CeTa₄O₁₂ (I4/mmm) by r2SCAN → splitting of the top two valence bands 0.20 eV
PdZr₆Cl₁₅ (Im3̄m) by r2SCAN+rVV10 → Pd 4d orbital occupancy per atom 8.9, mean energy of the filled palladium 4d states measured from the Fermi level -5.46 eV, Zr 4d orbital occupancy per atom 2.5, mean energy of the filled zirconium 4d states measured from the Fermi level -4.37 eV, Cl 3p orbital occupancy per atom 5.4, mean energy of the filled chlorine 3p states measured from the Fermi level -5.61 eV
Mg2RuZn (Imm2) by r2SCAN → stiffness matrix element C44 33.6 GPa, stiffness matrix element C55 77.0 GPa, stiffness matrix element C66 89.7 GPa
Ca4Ga3Al (Pmm2) by r2SCAN → Al-site Vzz 2.33 ×10²¹ V/m², aluminum electric field gradient (EFG) asymmetry parameter 0.02, Al NQCC (absolute value) 8.28 MHz, frequency of the uppermost Al NQR line 2.48 MHz